Simulation summary

When monoclinic Ru₄TiZrCr₂Sr₂Ba₄K₂O₂₄ in C2/m is calculated with r2SCAN, the magnetisation with non-collinear order allowed is 0.08 T and the net magnetisation per magnetic atom with non-collinear spins allowed is 0.55 μB.

When Sr3Fe4O9 in Im-3 is calculated with r2SCAN+U, the magnetisation with non-collinear order allowed is 0.00 T and the ΔE = E(FM) − E(lowest order, noncollinear included) is 275 meV per magnetic atom.

We ran r2SCAN+rVV10 on trigonal Mg₉FeO₁₂H₂ in P3m1 and found that its magnetisation with non-collinear order allowed is 0.00 T and its net magnetisation per magnetic atom with non-collinear spins allowed is 0.00 μB.

When tetragonal RhMn₃H in P4̄m2 is calculated with r2SCAN, the magnetisation with non-collinear order allowed is 0.00 T and the ΔE = E(FM) − E(lowest order, noncollinear included) is 369 meV per magnetic atom.

When orthorhombic TiFe₂O₅ in Cmc2₁ is calculated with r2SCAN+U, the magnetisation with non-collinear order allowed is 0.00 T and the net magnetisation per magnetic atom with non-collinear spins allowed is 0.00 μB.

We ran r2SCAN+U on Sr8ScAl3Ru4O24 in Pm-3m and found that its magnetisation with non-collinear order allowed is 0.01 T and its ΔE = E(FM) − E(lowest order, noncollinear included) is 64 meV per magnetic atom.

When rhombohedral Tc₃ScCu₃PrO₁₂ in R3̄ is calculated with r2SCAN+U+rVV10 (remark: 4f moments left out), the magnetisation with non-collinear order allowed is 0.19 T and the net magnetisation per magnetic atom with non-collinear spins allowed is 0.58 μB.

We ran r2SCAN+rVV10 on MgMnTe2 in P3m1 and found that its magnetisation with non-collinear order allowed is 0.00 T and its net magnetisation per magnetic atom with non-collinear spins allowed is 0.00 μB.

We ran r2SCAN on Ag3CdFe3F14 in R-3m and found that its magnetisation with non-collinear order allowed is 0.00 T and its net magnetisation per magnetic atom with non-collinear spins allowed is 0.00 μB.

When hexagonal MnYO₃ in P6₃cm is calculated with r2SCAN, the magnetisation with non-collinear order allowed is 0.00 T and the net magnetisation per magnetic atom with non-collinear spins allowed is 0.00 μB.

We ran r2SCAN on trigonal ScMn₂YO₆ in P31m and found that its magnetisation with non-collinear order allowed is 0.00 T and its net magnetisation per magnetic atom with non-collinear spins allowed is 0.00 μB.

We ran r2SCAN on Mn2ZnAl in P4/mmm and found that its magnetisation with non-collinear order allowed is 0.00 T and its ΔE = E(FM) − E(lowest order, noncollinear included) is 50 meV per magnetic atom.

When hexagonal Mn₃C₆N₈S₃ in P6̄ is calculated with r2SCAN+U+rVV10, the magnetisation with non-collinear order allowed is 0.00 T and the ΔE = E(FM) − E(lowest order, noncollinear included) is 77 meV per magnetic atom.

When cubic AlMn₃O₆ in Ia3̄ is calculated with r2SCAN+U, the magnetisation with non-collinear order allowed is 0.00 T and the net magnetisation per magnetic atom with non-collinear spins allowed is 0.00 μB.

When Mn2AlGe in P4/mmm is calculated with r2SCAN, the magnetisation with non-collinear order allowed is 0.00 T and the ΔE = E(FM) − E(lowest order, noncollinear included) is 147 meV per magnetic atom.

When h-ScFeO₃ is calculated with r2SCAN+U, the magnetisation with non-collinear order allowed is 0.00 T and the net magnetisation per magnetic atom with non-collinear spins allowed is 0.00 μB.